Calculated properties

La5Ti4OsO18 (R3) / r²SCAN+U / maximum atomic magnetic moment μ_max 1.20 Bohr magnetons / volume magnetization μ0M 0.00 T / magnetic energy difference ΔE = E_other − EFM (lowest-energy other order) -46.5 meV per magnetic atom
TiOF2 (P21/c) / r²SCAN+rVV10 / theoretical density 3.97 g cm⁻³ / atomization energy per atom 5.84 eV/atom [experimental value: TiOF2 (cubic, Pm-3m): density 3.09 g/cm³ (X-ray diffraction)]
Y2TiSnO6 (P21/m) / r²SCAN+rVV10 / theoretical density 5.18 g cm⁻³ / energy above the lowest-energy combination of other phases 36 meV atom⁻¹ / atomization energy per atom 6.72 eV/atom
Zn2MoSiN4 (Pc) / r2SCAN / calculated min. direct gap 0.59 eV
Cd8Os3Nb5O28 (R-3m) / r2SCAN / maximum atomic magnetic moment μ_max 1.16 Bohr magnetons / volume magnetization μ0M 0.00 T / magnetic energy difference ΔE = E_other − EFM (lowest-energy other order) -129.5 meV per magnetic atom
PtHfTeSe6 (P2/m) / r²SCAN+rVV10 / net spin moment 0.0 Bohr magnetons per atom
RuRe2O6 (P321) / r2SCAN / theoretical density 10.13 g cm⁻³ / energy above the lowest-energy combination of other phases 62 meV atom⁻¹ / atomization energy per atom 5.78 eV/atom / density of states at the Fermi energy 0.31 per eV per atom
K8MnGa4Al3O16(OH)4 (P1) / r2SCAN / G-modulus 19 GPa / Young's modulus (Y) 50 GPa
ZrMoN2 (P63/mmc), (10-12) surface / r2SCAN / specific surface energy 1.5 J/m^2
Ca3YAlSb4 (P1), no spin / r2SCAN / ΔHf -1.1 eV/atom
Y2HfSi (Pbcm) / r2SCAN (remark: the magnetic order is undecided) / net spin moment 0.1 Bohr magnetons per atom
Ni2TeS2 (P-6m2) / r²SCAN+rVV10 / net spin moment 0.0 Bohr magnetons per atom
HgInSb2 (R-3m) / r²SCAN+rVV10 / relative total energy ΔE of the chalcopyrite structure -10 meV atom⁻¹
MnCoAsF (Pmmn) / r²SCAN+rVV10 / net spin moment 0.0 Bohr magnetons per atom
Ge2B2O7 (C2/m) / AFQMC on cohesion (against r²SCAN) / cohesive energy correction ΔE_coh from AFQMC -0.01 eV/atom
Mg2(CH2O2N)(BO3) (Ama2) / r2SCAN / net spin moment 0.0 Bohr magnetons per atom
Ca2MgMn2P2O2 (I4/mmm) / r2SCAN / ΔHf -1.8 eV/atom
Be4AlO4N (R-3m) / r2SCAN / G-modulus 177 GPa / Young's modulus (Y) 423 GPa
Bi2NiS5 (P2/m) / r²SCAN+rVV10 (remark: the magnetic order is undecided) / maximum atomic magnetic moment μ_max 1.34 Bohr magnetons / volume magnetization μ0M 0.00 T / magnitude of the spin polarisation of the Fermi-level density of states 0.00 % / magnetic energy difference ΔE = E_other − EFM (lowest-energy other order) -64 meV per magnetic atom
MgNb (P-1) / r2SCAN / calculated band gap Eg 0.0 eV
Sr3WP4 (R3c) / r2SCAN / calculated band gap Eg 0.8 eV
HfSnGeO6 (P321), no spin / r²SCAN+U+rVV10 / V/N 11 Å³/atom
HfVF6 (R-3), (01-12) surface / r2SCAN / specific surface energy 0.5 J/m^2
YFe2Co2Cu (Amm2) / r2SCAN / G-modulus 49 GPa / Young's modulus (Y) 130 GPa
FeO (P42/mmc) / r²SCAN+U / current spin polarization P (maximized over direction) 0.00 % / max. AM spin splitting 0.00 eV / mean altermagnetic band splitting 0.000 eV / E(lowest non-altermagnetic order) − E(lowest altermagnetic order) -47.5 meV per magnetic atom
BiGaO2 (P-3) / r²SCAN+rVV10 / theoretical density 7.85 g cm⁻³ / energy above the lowest-energy combination of other phases 104 meV atom⁻¹ / atomization energy per atom 4.35 eV/atom / density of states at the Fermi energy 0.04 per eV per atom
L12 VPt3, (221) face / LDA / work function φ 5.3 eV
Cs5Rb19Te12 (P-62m) / PBEsol / calculated band gap Eg 1.6 eV
Na9Fe4Mo5O24(PO4) (R3m) / r²SCAN+U / G-modulus 28 GPa / Young's modulus (Y) 74 GPa
SmPtGeBr7 (P21/m) / r²SCAN+rVV10 / theoretical density 5.23 g cm⁻³ / energy above the lowest-energy combination of other phases 44 meV atom⁻¹
LuZrO3F (R-3m) / DD-r²SCANH with spin-orbit coupling / calculated band gap Eg 6.6 eV
Au2WSiTe5 (P-1) / r²SCAN+rVV10 / ΔHf 0.0 eV/atom